First-principles data

Calculations on a H interstitial (H_i) in tetragonal Sr3GeO5 (P4/ncc, no. 130) with DD-RSH-CAM yield a transition level above valence band (+1/-1) of 4.90 eV and a transition level below conduction band (+1/-1) of 1.41 eV.
Calculations on a zinc–sulfur divacancy (V_Zn–V_S) in sphalerite (zinc monosulfide) with DFT (r2SCAN) yield a transition level above valence band (0/-2) of 1.85 eV.
Measurements on BN (zinc blende, F-43m) find a defect level above the valence band of 0.3 eV (for Be, acceptor, activation energy, electrical measurements). With r2SCAN+rVV10 with HSE06 band edges, we obtain for substitutional Be on the B site (Be_B) in h-boron nitride (remark: further charges may be stable) a transition level above valence band (0/-1) of 1.25 eV and a transition level below conduction band (0/-1) of 4.27 eV.
Calculations on substitutional La on the Ba site (La_Ba) in orthorhombic AgYBaSe3 (Cmcm, no. 63) with hybrid DFT (HSE06) yield a transition level above valence band (+1/0) of 2.03 eV and a transition level below conduction band (+1/0) of 0.04 eV.
Calculations on F on O's site in BaGa2Ge2O8 (P21/c) (site 4e at 0.43 0.19 0.57) with hybrid DFT (HSE06) yield a transition level above valence band (+1/-1) of 4.10 eV and a transition level below conduction band (+1/-1) of 1.22 eV.
Calculations on Mg on La's site in SrLa2O4 (Fd-3m) with r2SCAN with HSE06 band edges (remark: further charges may be stable) yield a transition level above valence band (0/-1) of 1.15 eV and a transition level below conduction band (0/-1) of 4.00 eV.
With hybrid DFT (HSE06), we obtain for a Si vacancy (V_Si) in monoclinic ZrSi2O6 (C2/c, no. 15) a transition level above valence band (0/-2) of 2.76 eV, a transition level below conduction band (0/-2) of 4.02 eV, a transition level above valence band (-2/-4) of 4.66 eV and a transition level below conduction band (-2/-4) of 2.12 eV.
Calculations on a Cu interstitial (Cu_i) in wurtzite beryllium selenide (P63mc, no. 186) with hybrid DFT (HSE06) yield a transition level above valence band (+1/0) of 3.13 eV, a transition level below conduction band (+1/0) of 0.99 eV, a transition level above valence band (0/-1) of 3.34 eV and a transition level below conduction band (0/-1) of 0.78 eV.
Calculations on the complex formed by a Ca vacancy and substitutional Na on the Ca site (V_Ca–Na_Ca) in cubic calcium difluoride (Fm-3m, no. 225) with PBE0 (remark: the host may rearrange around Na_Ca–v_Ca(-1)) yield a transition level above valence band (-1/-2) of 2.92 eV.
Calculations on a N vacancy (V_N) in monoclinic ordered In0.75Al0.25N (Cm, no. 8) (on the 2a site, fractional coordinates 0.43, 0, 0.1) with r2SCAN with HSE06 band edges (remark: further charges may be stable) yield a transition level above valence band (+1/0) of 1.40 eV and a transition level below conduction band (+1/0) of 0.01 eV.
With DD-RSH-CAM, we obtain for Co on Hf's site in K2HfH6 (P-62m) (remark: further charges may be stable) a transition level above valence band (+3/+2) of 0.68 eV, a transition level below conduction band (+3/+2) of 5.45 eV, a transition level above valence band (+2/+1) of 2.27 eV, a transition level below conduction band (+2/+1) of 3.86 eV, a transition level above valence band (+1/0) of 2.88 eV and a transition level below conduction band (+1/0) of 3.25 eV.
Calculations on substitutional Ga on the Sn site (Ga_Sn) in pyrite-type tin(IV) oxide with r2SCAN with HSE06 band edges yield a transition level above valence band (+2/+1) of 0.88 eV, a transition level below conduction band (+2/+1) of 1.69 eV, a transition level above valence band (+1/0) of 0.94 eV, a transition level below conduction band (+1/0) of 1.63 eV, a transition level above valence band (0/-1) of 1.00 eV and a transition level below conduction band (0/-1) of 1.57 eV.
With hybrid DFT (HSE06), we obtain for an Al vacancy (V_Al) in rhombohedral AlCdAsSe (R3m, no. 160) (remark: further charges may be stable) a transition level above valence band (0/-2) of 1.11 eV, a transition level below conduction band (0/-2) of 0.90 eV, a transition level above valence band (-2/-3) of 1.60 eV and a transition level below conduction band (-2/-3) of 0.41 eV.
With DFT (r2SCAN), we obtain for F on O's site next to a vacancy of Si in Si2N2O (Cmc21) (remark: the host may rearrange around F_O–v_Si(0)) a transition level above valence band (0/-1) of 1.39 eV.
With r2SCAN+rVV10 with HSE06 band edges, we obtain for a Ti vacancy (V_Ti) in monoclinic TiGeTe6 (C2/m, no. 12) (remark: further charges may be stable) a transition level above valence band (-2/-4) of 0.53 eV and a transition level below conduction band (-2/-4) of 0.03 eV.
With hybrid DFT (HSE06), we obtain for interstitial N in monoclinic HfO2 (P21/c) (remark: N_i can rearrange into a lower defect) a transition level above valence band (+3/+2) of 0.93 eV, a transition level below conduction band (+3/+2) of 4.75 eV, a transition level above valence band (+2/+1) of 2.00 eV, a transition level below conduction band (+2/+1) of 3.69 eV, a transition level above valence band (+1/0) of 2.51 eV and a transition level below conduction band (+1/0) of 3.18 eV.